Simulation summary

Compound  Space group  Case  Theory  Remark  Result
Fe<sub>2</sub>CoNi  Pmmm, no. 47  (110) face, 7.9 Å thin film  LDA  -  surface energy 2.88 J/m²
ordered In<sub>0.2</sub>Al<sub>0.8</sub>Sb  Cm, no. 8  point defect Sn<sub>Al</sub> (site 3 of 4), sublattice concentration 1/12  PET-OMat-S (machine-learned potential)  -  substitution energy 0.62 eV
ordered Hf<sub>0.5</sub>Zr<sub>0.5</sub>SeTe  Pm, no. 6  -  optB88-vdW  -  density of states within about 0.2 eV of the Fermi level 0.144 states/eV per atom
TiGeSi  C2/c, no. 15  (001) face, 4.4 Å thin film  LDA  doubtful: it includes the strain energy of another functional's geometry  surface energy 1.87 J/m²
ordered Hf<sub>0.25</sub>Ti<sub>0.75</sub>Si<sub>0.75</sub>Ge<sub>0.25</sub>  Pm, no. 6  point defect Mo<sub>Ti</sub> (site 3 of 3), sublattice concentration 1/12  r2SCAN  -  density of states within about 0.4 eV of the Fermi level 0.391 states/eV per atom
ordered KSn<sub>1.25</sub>Si<sub>1.75</sub>P<sub>3</sub>  Pm, no. 6  -  PBE  -  formation energy -0.23 eV per atom
C11b NbSi<sub>2</sub>  I4/mmm, no. 139  (100) face, 4.9 Å thin film  PBE  doubtful  density of states within about 0.2 eV of the Fermi level 0.600 states/eV per atom
rutile-type NiF<sub>2</sub>  -  point defect O<sub>F</sub>, doped at 1 in 16, biaxially strained by -0.8% in the (001) plane  PBEsol  -  lattice constant a 4.597 Å; lattice constant c 3.040 Å; mean distance from the doped site to its 3 nearest neighbours 1.853 Å; change in volume per atom -0.715 %
FeCo<sub>5</sub>  P-6m2, no. 187  (11-20) face, 4.9 Å thin film  r2SCAN  doubtful: it includes the strain energy of another functional's geometry  surface energy 2.37 J/m²
ordered NaMg<sub>0.5</sub>Zn<sub>0.5</sub>As  P-4m2, no. 115  point defect Ag<sub>Zn</sub>, doped at 1 in 4, biaxially strained by -2% in the (001) plane  PBEsol  -  lattice constant a 4.138 Å; lattice constant c 7.265 Å; mean distance from the doped site to its 8 nearest neighbours 2.795 Å; change in volume per atom 0.912 %
SnSi2Ge3  P3m1  -  PBE  -  lattice constant a 4.087 Å; lattice constant c 20.32 Å
ordered SnS<sub>1.5</sub>Se<sub>0.5</sub>  Imm2, no. 44  point defect Cl<sub>Se</sub>, sublattice concentration 1/4  TPSS  doubtful: it includes the strain energy of another functional's geometry  substitution energy -0.43 eV
MnFeNi  P3m1, no. 156  (11-20) face, 4.9 Å thin film  r2SCAN  doubtful  density of states within about 0.2 eV of the Fermi level 1.577 states/eV per atom
TiMoS<sub>3</sub>Te  P3m1, no. 156  neutral point defect Te<sub>Mo</sub>, 24-atom supercell, referenced to the pure elements  PBE+D3(BJ)  -  formation energy 4.23 eV
ordered In<sub>0.5</sub>Ga<sub>0.5</sub>Se<sub>0.5</sub>Te<sub>0.5</sub>  R3m, no. 160  nanosheet, layer count 4  PBE+D3(BJ)  doubtful  electron affinity 5.15 eV
ordered Hf<sub>0.5</sub>Zr<sub>0.5</sub>O<sub>2</sub>  Pmmn, no. 59  -  HSE06@PBE  -  calculated band gap 6.24 eV
ordered Sn<sub>0.125</sub>Si<sub>0.375</sub>Ge<sub>0.5</sub>  P-43m, no. 215  -  HSE06@PBE  -  calculated widest gap near the Fermi level 0.785 eV; calculated gap between filled and empty levels 0.785 eV
Nb2Mo3  C2/m  -  r²SCAN+SOC  -  density of states within about 0.2 eV of the Fermi level 0.523 states/eV per atom
Cs<sub>2</sub>SnBrCl<sub>5</sub>  I4mm, no. 107  (100) face, 11.1 Å thin film  r2SCAN  -  electron affinity 4.46 eV
In3Al3Ga2As8  Pm  -  PBEsol  doubtful: it includes the strain energy of another functional's geometry  formation energy -0.30 eV per atom
CoCu  P2/m  -  SevenNet-0 (machine-learned potential)  -  formation energy 0.14 eV per atom
Mg2TiGeO6  R3  Au substituting for Mg (site 1 of 2), 1 in 8  PBEsol  -  lattice constant a 5.038 Å; lattice constant c 13.93 Å; mean distance from the doped site to its 6 nearest neighbours 2.257 Å; change in volume per atom 2.462 %
IrCoSi<sub>2</sub>  -  (001) surface slab, roughly 9 Å in thickness, outermost Ir sites occupied by Pt  PBE  -  work function 4.78 eV
HgZn<sub>2</sub>SeTe<sub>2</sub>  Imm2, no. 44  (100) face, 6.4 Å thin film  PBE  -  ionization energy 5.13 eV